DFT results

Re/1H-MoS2 monolayer with one upper-face S monovacancy (one Re atom, no substrate) / RPBE on r²SCAN+rVV10 geometries (remark: the same calculation in r2SCAN+rVV10 missed its lab check; a second code binds it more weakly) / penetration transition-state energy vs. free atom: -0.30 eV
lone tungsten atom on a free-standing one-layer 1T-TiS2 membrane with one missing S atom in the top face / RPBE on r²SCAN+rVV10 geometries (remark: the same calculation in r2SCAN+rVV10 missed its lab check; a lower path may be missing; the highest hop lies on one face, not in the crossing) / penetration transition-state energy vs. free atom: -3.55 eV / energy change from an adatom on the pristine sheet to the transition state for crossing the sheet: 1.51 eV
one W atom on free-standing monolayer 1H-WSe2 with O in place of one Se of the upper face / r²SCAN+rVV10 (remark: this method missed its lab check; the top is a crossing of two electronic states) / penetration transition-state energy vs. free atom: -0.85 eV / ΔETS for passing through the sheet (ref. bulk W): 7.51 eV / energy change from an adatom on the pristine sheet to the transition state for crossing the sheet: 0.33 eV
isolated Ag atom on a suspended pristine 1T-HfS2 monolayer / rev-vdW-DF2 on r²SCAN+rVV10 geometries (remark: the same calculation in r2SCAN+rVV10 missed its lab check; may not be converged) / penetration transition-state energy vs. free atom: 1.80 eV
isolated In atom on free-standing monolayer octahedral (1T) PtSe2 with one Pt site vacant / r²SCAN+rVV10 (remark: this method missed its lab check; may not be converged) / penetration transition-state energy vs. free atom: -1.85 eV / ΔETS for passing through the sheet (ref. bulk In): 0.80 eV / energy change from an adatom on the pristine sheet to the transition state for crossing the sheet: -0.12 eV
one Hf atom on free-standing monolayer 1H-MoS2 with Nb in place of one Mo / rev-vdW-DF2 on r²SCAN+rVV10 geometries (remark: the same calculation in r2SCAN+rVV10 missed its lab check) / penetration transition-state energy vs. free atom: -1.39 eV / energy change from an adatom on the pristine sheet to the transition state for crossing the sheet: 1.23 eV
one Ag atom on free-standing monolayer 1H-MoS2 with a 21.8° tilt boundary of pentagons and heptagons, with S-S bonds / RPBE on r²SCAN+rVV10 geometries (remark: the same calculation in r2SCAN+rVV10 missed its lab check; the path didn't fully converge) / penetration transition-state energy vs. free atom: 0.96 eV / energy change from an adatom on the pristine sheet to the transition state for crossing the sheet: 1.11 eV
lone strontium atom on a free-standing one-layer 1H-TaS2 membrane with one vacant S column (two S atoms missing) / RPBE on rev-vdW-DF2 geometries (remark: the same calculation in r2SCAN+rVV10 missed its lab check) / penetration transition-state energy vs. free atom: 0.08 eV / energy change from an adatom on the pristine sheet to the transition state for crossing the sheet: 4.19 eV
isolated Sb atom on a suspended pristine 1T-PtSe2 monolayer / rev-vdW-DF2 on r²SCAN+rVV10 geometries (remark: the same calculation in r2SCAN+rVV10 missed its lab check; may not be converged) / penetration transition-state energy vs. free atom: 0.65 eV
unsupported single-layer h-BN containing one N monovacancy (V_N) with a single P atom on it, the relaxed defect's two sides differ, and one is called the upper / HSE06-D3(BJ) on r²SCAN+rVV10 geometries (remark: r2SCAN+rVV10 missed the one such barrier measured; partly strain, at r2SCAN+rVV10's lattice constant) / energy of the membrane-crossing transition state relative to the separated atom and sheet: -5.39 eV / energy relative to an adatom on the pristine sheet (at the transition state for passing through): -5.23 eV
isolated Nb atom on a suspended pristine 1T-PtSe2 monolayer / rev-vdW-DF2 on r²SCAN+rVV10 geometries (remark: the same calculation in r2SCAN+rVV10 missed its lab check; may not be converged) / penetration transition-state energy vs. free atom: -5.47 eV
Cs/1H-NbS2 monolayer with one upper-face S monovacancy (one Cs atom, no substrate) / rev-vdW-DF2 (remark: the same calculation in r2SCAN+rVV10 missed its lab check) / penetration transition-state energy vs. free atom: 4.17 eV / ΔETS for passing through the sheet (ref. bulk Cs): 4.88 eV / energy change from an adatom on the pristine sheet to the transition state for crossing the sheet: 7.94 eV
one W atom on free-standing monolayer 1H-WS2 with a vacancy of one W and three of its S neighbours (cut from the upper face) / HSE06+rVV10 on r²SCAN+rVV10 geometries (remark: the same calculation in r2SCAN+rVV10 missed its lab check; the top is a crossing of two electronic states) / penetration transition-state energy vs. free atom: -8.55 eV / energy change from an adatom on the pristine sheet to the transition state for crossing the sheet: -7.20 eV
isolated Cr atom on a suspended pristine 1T-ZrS2 monolayer / r²SCAN+rVV10 (remark: this method missed its lab check; may not be converged) / penetration transition-state energy vs. free atom: 0.39 eV / ΔETS for passing through the sheet (ref. bulk Cr): 4.14 eV
single Nb atom on freestanding 1H-MoS2 monolayer with two adjacent S column vacancies (four S atoms missing) / HSE06+rVV10 on r²SCAN+rVV10 geometries (remark: the same calculation in r2SCAN+rVV10 missed its lab check) / penetration transition-state energy vs. free atom: -4.56 eV / energy change from an adatom on the pristine sheet to the transition state for crossing the sheet: -1.88 eV
lone nickel atom on a free-standing one-layer 1H-MoSe2 membrane with one vacant Se column (two Se atoms missing) / rev-vdW-DF2 on r²SCAN+rVV10 geometries (remark: the same calculation in r2SCAN+rVV10 missed its lab check; the top is a crossing of two electronic states) / penetration transition-state energy vs. free atom: -2.74 eV / energy change from an adatom on the pristine sheet to the transition state for crossing the sheet: 0.27 eV
isolated Ir atom on a suspended pristine 1T-PtSe2 monolayer / RPBE on r²SCAN+rVV10 geometries (remark: the same calculation in r2SCAN+rVV10 missed its lab check; may not be converged) / penetration transition-state energy vs. free atom: -2.23 eV
one Ni atom on unsupported 1H-MoS2 monolayer at 6% biaxial tensile strain with a closest pair of S vacancies split between the two faces / RPBE on r²SCAN+rVV10 geometries (remark: the same calculation in r2SCAN+rVV10 missed its lab check; the saddle is unconfirmed; a lower path may be missing) / penetration transition-state energy vs. free atom: -3.93 eV / energy change from an adatom on the pristine sheet to the transition state for crossing the sheet: -1.07 eV
Y single atom on pristine 2D hexagonal bilayer SiO2, free-standing / RPBE on r²SCAN+rVV10 geometries (remark: the same calculation in r2SCAN+rVV10 missed its lab check; the path didn't fully converge) / penetration transition-state energy vs. free atom: 1.71 eV
one Ti atom on free-standing pristine monolayer GaSe / HSE06+rVV10 on r²SCAN+rVV10 geometries (remark: the same calculation in r2SCAN+rVV10 missed its lab check; the highest hop lies on one face, not in the crossing) / penetration transition-state energy vs. free atom: -1.03 eV
one Zr atom on free-standing monolayer 1H-MoS2 with two neighbouring empty S columns / HSE06+rVV10 on r²SCAN+rVV10 geometries (remark: the same calculation in r2SCAN+rVV10 missed its lab check) / penetration transition-state energy vs. free atom: -5.24 eV / energy change from an adatom on the pristine sheet to the transition state for crossing the sheet: -2.11 eV
one Ca atom on free-standing pristine monolayer 1T-HfS2 / r²SCAN+rVV10 (remark: this method missed its lab check; may not be converged) / penetration transition-state energy vs. free atom: 1.69 eV / ΔETS for passing through the sheet (ref. bulk Ca): 3.93 eV
one Re adatom on free-standing graphene with a H-saturated four-atom hole (one C and its three neighbours removed), one H per each of 6 edge atoms / rev-vdW-DF2 on r²SCAN+rVV10 geometries (remark: the same calculation in r2SCAN+rVV10 missed its lab check; a second code binds it more weakly) / penetration transition-state energy vs. free atom: -1.75 eV
single Bi atom on freestanding 1H-WS2 monolayer with two adjacent S column vacancies (four S atoms missing) / rev-vdW-DF2 on r²SCAN+rVV10 geometries (remark: the same calculation in r2SCAN+rVV10 missed its lab check) / penetration transition-state energy vs. free atom: 1.86 eV / energy change from an adatom on the pristine sheet to the transition state for crossing the sheet: 2.19 eV